TaNTe (Pmmn) | r2SCAN+rVV10 | ΔE<sub>f</sub> -0.8 eV per atom
Eu4MnS5 (I4) | GGA-PBE | crystallographic density D<sub>x</sub> 5.77 g/cc | E<sub>compound</sub> − E<sub>competing</sub> phases 67 meV/atom | cohesive energy (E<sub>coh</sub>) 4.50 eV per atom | DOS at E<sub>F</sub> 0.39 per eV per atom